At the r2SCAN+rVV10 level, K2CaPbO4 in P2/m shows a net moment of 0.00 μB per atom.
At the DFT (r2SCAN) level, Y₉In₃O₂ in P3̄m1 (remark: the magnetic order is undecided) shows a net moment of 0.23 μB per atom.
At the DFT (r2SCAN) level, Pd₇Se₂ in P2₁/c shows a net moment of 0.00 μB per atom.
At the DFT-PBEsol level, Ti₆N₅ in C2/m shows a net moment of 0.00 μB per atom.
At the DFT (r2SCAN) level, Hf₅ZrN₆ in P6₃/mmc shows a net moment of 0.00 μB per atom.
According to r2SCAN+rVV10, Ca₂PrPd₃ in Cmmm (remark: 4f moments left out) has a net moment of 0.00 μB per atom.
At the DFT (r2SCAN) level, ReGa₃₁Sb₈As₂₄ in R3m shows a net moment of 0.00 μB per atom.
At the r2SCAN+rVV10 level, La3In5 in Cmcm shows a net moment of 0.00 μB per atom.
According to r2SCAN+rVV10, LaPd₂Te₂ in Pnma has a net moment of 0.00 μB per atom.
According to DFT (r2SCAN), La₅Ga₂Sb₂ in Cmce has a net moment of 0.11 μB per atom.
According to DFT (r2SCAN), SrCuScTe3 in Cmcm has a net moment of 0.00 μB per atom.
According to DFT (r2SCAN), CaZrMn4Si4 in P4/mmm has a net moment of 0.00 μB per atom.